Computed values

Formula, System, Theory, Remark, Ground-state intrinsic atomic orbital charge q_IAO of F [e]
Si(001)–SiO2 interface model 3, added F atom (bonded to 1 Si at 1.59 Å; 0.3 Å into the amorphous SiO2 from the interface) at a Si dangling bond (backed by two Si and one O) with added F (charge 0; 0.2 Å into the Si from the interface) in a stack, HSE06 hybrid DFT, one small model of the interface, -0.54